Compound & Space group & System & Method & Remark & Result \\
\hline
tetragonal SrPt$_{2}$Al$_{9}$ & I4$_{1}$/amd & - & DFT-r2SCAN & - & Pt-site V$_{zz}$ 9.14 ×10²¹ V/m²; (V$_{xx}$ − V$_{yy}$)/V$_{zz}$ at the Pt site 0.62 \\
tetragonal ScCrRh$_{6}$ & P4/mmm & - & r2SCAN + spin-orbit coupling & - & Cr orbital moment for magnetization along the c axis 0.009 μB; μ$_{orb}$ of Cr (spins ∥ a) 0.011 μB \\
monoclinic SrFeN$_{2}$ & P2$_{1}$/c & - & DFT-r2SCAN & - & g(E$_{F}$) 0.22 per eV per atom \\
monoclinic Co$_{2}$MnO$_{6}$ & C2/m & - & r2SCAN+U+rVV10 & - & VBM offset between the two spin channels 0.09 eV; CBM offset between the two spin channels 0.13 eV \\
trigonal InGaIrO$_{6}$ & P$\bar{3}$1c & Mössbauer hyperfine parameters of 193Ir & DFT-r2SCAN & - & iridium quadrupole splitting Δ 0.71 mm/s; Ir-site V$_{zz}$ 4.60 ×10²¹ V/m²; (V$_{xx}$ − V$_{yy}$)/V$_{zz}$ at the Ir site 0.12 \\
tetragonal TaVPd$_{6}$ & P4/mmm & - & DFT-r2SCAN & - & average Ta Bader charge 1.62 e; average V Bader charge 1.20 e; average Pd Bader charge -0.47 e \\
TaN(11$\bar{2}$0) (P$\bar{6}$2m) with a tetragonal TiAl(110) overlayer & - & - & r2SCAN+rVV10 & - & work function of TiAl minus that of TaN -0.85 eV \\
monoclinic MgZn$_{2}$(AsO$_{4}$)$_{2}$ & P2$_{1}$/c & vanadium atom occupying a magnesium lattice site, growth conditions giving the lowest defect formation energy & r2SCAN with HSE06 band edges & further charges may be stable & formation energy at the VBM for charge state -3 15.89 eV \\
Ti2NiPt & Pmmn & - & DFT-r2SCAN & - & Pt-site V$_{zz}$ 26.9 ×10²¹ V/m²; (V$_{xx}$ − V$_{yy}$)/V$_{zz}$ at the Pt site 0.12 \\
CaTa4O11 & P6322 & electrons & r2SCAN + spin-orbit coupling & - & peak relaxation-time-normalized power factor at 300 K 10 ×10¹⁰ W/(m K² s); peak relaxation-time-normalized power factor at 600 K 16 ×10¹⁰ W/(m K² s); peak relaxation-time-normalized power factor at 900 K 20 ×10¹⁰ W/(m K² s) \\
rhombohedral GeSb$_{2}$Te$_{4}$(0001) with an orthorhombic GeS(100) overlayer & - & - & r2SCAN+rVV10 with HSE06 band edges & this method missed its lab check & conduction band step from GeSb$_{2}$Te$_{4}$ to GeS 1.07 eV \\
orthorhombic Cu$_{2}$MgSiS$_{4}$(110) with a TaN(10$\bar{1}$0) (P$\bar{6}$2m) overlayer & - & - & r2SCAN+rVV10 & this method failed a lab check: work of separation & interface separation energy 1.72 J m⁻² \\
triclinic Ag$_{6}$AuF$_{12}$ & P$\bar{1}$ & - & DFT-r2SCAN & - & Au-site V$_{zz}$ -34.6 ×10²¹ V/m²; (V$_{xx}$ − V$_{yy}$)/V$_{zz}$ at the Au site 0.08; Au quadrupolar coupling constant C$_{Q}$ (absolute value) 457 MHz; highest zero-field quadrupole resonance frequency of the Au nuclei 229 MHz \\
AuSn3 & I4/mmm & 197Au Mössbauer spectrum & DFT-r2SCAN & - & gold quadrupole splitting Δ -2.65 mm/s; Au-site V$_{zz}$ -25.0 ×10²¹ V/m²; (V$_{xx}$ − V$_{yy}$)/V$_{zz}$ at the Au site 0.00 \\
orthorhombic Ti$_{2}$MnIr$_{2}$AuGa$_{2}$ & Pmm2 & - & DFT-r2SCAN & - & Au quadrupolar coupling constant C$_{Q}$ (absolute value) 193 MHz; highest zero-field quadrupole resonance frequency of the Au nuclei 97.3 MHz \\
monoclinic La$_{2}$Ir$_{2}$Ga$_{3}$ & C2/m & Mössbauer hyperfine parameters of 193Ir & DFT-r2SCAN & - & iridium quadrupole splitting Δ 3.54 mm/s; Ir-site V$_{zz}$ 22.6 ×10²¹ V/m²; (V$_{xx}$ − V$_{yy}$)/V$_{zz}$ at the Ir site 0.30 \\
orthorhombic V$_{2}$Ni$_{3}$Ga & Cmmm & - & r2SCAN + spin-orbit coupling & - & magnetocrystalline anisotropy K 0.070 MJ/m³; magnetocrystalline anisotropy energy 0.0064 meV per magnetic atom; anisotropy field B$_{a}$ 0.25 T; magnetic hardness parameter 0.43; upper limit of the energy product 89 kJ/m³ \\
rhombohedral BaSrPtGe & R3m & - & r2SCAN+rVV10 & - & Pt-site V$_{zz}$ 32.1 ×10²¹ V/m²; (V$_{xx}$ − V$_{yy}$)/V$_{zz}$ at the Pt site 0.00 \\
α-Y$_{2}$TiO$_{5}$ & - & native titanium interstitial ($\mathrm{Ti_{i}}$) & r2SCAN with HSE06 band edges & further charges may be stable & emission linewidth at 300 K for hole capture by the +3 charge state 0.66 eV \\
tetragonal VCrPd$_{4}$ & P4/mmm & - & DFT-r2SCAN & - & magnetic moment per atom 0.00 μ_B/atom \\
tetragonal LaAu$_{2}$GaAl & I$\bar{4}$m2 & - & DFT-r2SCAN & - & Au-site V$_{zz}$ -1.31 ×10²¹ V/m²; (V$_{xx}$ − V$_{yy}$)/V$_{zz}$ at the Au site 0.99 \\
orthorhombic Sc$_{2}$FeSi$_{2}$ & Immm & - & r2SCAN + spin-orbit coupling & - & local orbital moment on Sc with [0 1 −0.68] as the spin quantisation axis -0.008 μB; local orbital moment on Fe with [0 1 −0.68] as the spin quantisation axis 0.049 μB; local orbital moment on Sc with [0 1 0.55] as the spin quantisation axis -0.003 μB; local orbital moment on Fe with [0 1 0.55] as the spin quantisation axis 0.050 μB \\
tetragonal BaMg$_{2}$Ir$_{2}$ & I4/mmm & - & DFT-r2SCAN & - & Ir-site V$_{zz}$ 8.21 ×10²¹ V/m²; (V$_{xx}$ − V$_{yy}$)/V$_{zz}$ at the Ir site 0.00; Ir quadrupolar coupling constant C$_{Q}$ (absolute value) 162 MHz; highest zero-field quadrupole resonance frequency of the Ir nuclei 81.0 MHz \\
monoclinic BiIrBr$_{6}$ & C2 & - & r2SCAN+rVV10 & - & Ir-site V$_{zz}$ -2.17 ×10²¹ V/m²; (V$_{xx}$ − V$_{yy}$)/V$_{zz}$ at the Ir site 0.99 \\
rhombohedral In$_{2}$(CN$_{2}$)$_{3}$ & R$\bar{3}$c & T = 300 K & DFT-r2SCAN & - & κ$_{L}$ along c 9.5 W m-1 K-1 \\
orthorhombic MnCoAlB$_{2}$ & Amm2 & - & r2SCAN + spin-orbit coupling & - & orbital moment μ$_{L}$ of Mn for b-axis magnetisation 0.001 μB; orbital moment μ$_{L}$ of Co for b-axis magnetisation 0.024 μB; Mn orbital moment for magnetization along the c axis 0.004 μB; Co orbital moment for magnetization along the c axis 0.016 μB \\
rhombohedral Sc$_{2}$HfN$_{2}$ & R$\bar{3}$m & - & DFT-r2SCAN & - & abs. cross section per particle volume (small sphere in water, 400–700 nm) 29 μm²/μm³; abs. cross section per particle volume (small sphere in water, 700–1350 nm) 5.6 μm²/μm³ \\
triclinic TlCu$_{2}$OsCl$_{8}$ & P$\bar{1}$ & - & r2SCAN+U+rVV10 & - & Os-site V$_{zz}$ 16.7 ×10²¹ V/m²; (V$_{xx}$ − V$_{yy}$)/V$_{zz}$ at the Os site 0.21; Os quadrupolar coupling constant C$_{Q}$ (absolute value) 347 MHz; highest zero-field quadrupole resonance frequency of the Os nuclei 175 MHz \\
KZn2(BO3)Br2 & R32 & holes & HSE06 + spin-orbit coupling & - & thermoelectric power (TEP) at 300 K with doping of 1e+18 per cubic centimetre 596 uV/K; thermoelectric power (TEP) at 300 K with doping of 1e+19 per cubic centimetre 398 uV/K; thermoelectric power (TEP) at 300 K with doping of 1e+20 per cubic centimetre 211 uV/K; thermoelectric power (TEP) at 300 K with doping of 1e+21 per cubic centimetre 84 uV/K \\
MnFePd4Ga2 & P4/mmm & - & r2SCAN + spin-orbit coupling & - & Mn orbital moment for magnetization along the c axis 0.014 μB; Fe orbital moment for magnetization along the c axis 0.052 μB; μ$_{orb}$ of Mn (spins ∥ a) 0.014 μB; μ$_{orb}$ of Fe (spins ∥ a) 0.047 μB \\
hexagonal Nb$_{4}$AuSnB$_{2}$ & P$\bar{6}$m2 & Mössbauer hyperfine parameters of 197Au & DFT-r2SCAN & - & gold quadrupole splitting Δ -3.72 mm/s; Au-site V$_{zz}$ -35.1 ×10²¹ V/m²; (V$_{xx}$ − V$_{yy}$)/V$_{zz}$ at the Au site 0.00 \\
orthorhombic Cs$_{2}$NaTlBi$_{2}$ & Ibam & - & r2SCAN+rVV10 & - & DOS at the Fermi level (SOC included) 0.16 per eV per atom \\